With DFT-LDA, we obtain for TlMgGaI2Br4 (C2, #5) a m_h* (harmonic average over directions) of 0.708 m_e.
Calculations on K2LiBi (Cmcm, #63) with GGA-PBEsol yield a m_h* (harmonic average over directions) of 1.388 m_e, a G_VRH of 8.19 GPa, a Young's modulus (Voigt–Reuss–Hill average) of 20.56 GPa, a highest Γ-point phonon frequency of the simulation cell of 418.9 cm⁻¹, a Voigt-Reuss-Hill Poisson ratio ν_VRH of 0.255 and an isotropic aggregate V_P of 2.726 km/s.
Calculations on Rb4AgH5 (R-3m) with r²SCAN yield a m_h* (harmonic average over directions) of 1.210 m_e.
Calculations on SrCa2Cd3O6 (C2/m, #12) with GGA-PBEsol (remark: doubtful) yield a m_h* (harmonic average over directions) of 0.962 m_e.
With GGA-PBEsol, we obtain for kesterite Ag2ZnSiS4 a m_h* (harmonic average over directions) of 0.916 m_e, a G_VRH of 21.09 GPa, a Young's modulus (Voigt–Reuss–Hill average) of 57.76 GPa, a C11 of 96.23 GPa and a C12 of 66.34 GPa.
With r²SCAN, we obtain for In3Ga2AlP6 (P-4m2, #115) a m_h* (harmonic average over directions) of 0.231 m_e.
With GGA-PBEsol, we obtain for La2YCuO6 (P2/m, #10) a m_h* (harmonic average over directions) of 2.299 m_e and a highest Γ-point phonon frequency of the simulation cell of 634.9 cm⁻¹.
Calculations on AgZn2AlTe4 (I-42m) with r²SCAN yield a m_h* (harmonic average over directions) of 0.294 m_e.
With GGA-PBEsol, we obtain for Ag2H6N2IBr (Pm, #6) a m_h* (harmonic average over directions) of 1.563 m_e, a G_VRH of 5.09 GPa, a Young's modulus (Voigt–Reuss–Hill average) of 13.03 GPa, a highest Γ-point phonon frequency of the simulation cell of 3357 cm⁻¹, a formation energy referenced to the P21/m phases of AgH3NBr and AgH3NI of 2.741 meV atom⁻¹ and a Voigt-Reuss-Hill Poisson ratio ν_VRH of 0.281.
Calculations on Ga5PAs2Sb2 (Imm2, #44) with r²SCAN yield a m_h* (harmonic average over directions) of 0.095 m_e.
With r²SCAN, we obtain for KLiBe2Sb2 (P-3m1, #164) a m_h* (harmonic average over directions) of 0.288 m_e.
With DFT-LDA, we obtain for half-Heusler TiIrAs a m_h* (harmonic average over directions) of 0.427 m_e.
Calculations on ScSb3Se2Te4 (Pm, #6) with optB88-vdW yield a m_h* (harmonic average over directions) of 0.231 m_e.
Calculations on RbLiH2Cl4 (I422) with mTASK (remark: doubtful) yield a m_h* (harmonic average over directions) of 1.686 m_e.
Calculations on Li2CdSnSe2Te2 (C2, #5) with r²SCAN yield a m_h* (harmonic average over directions) of 0.473 m_e.
Calculations on MnGa2O4 (manganese gallate) (I-4, #82) with EV93 (remark: doubtful) yield a m_h* (harmonic average over directions) of 5.061 m_e.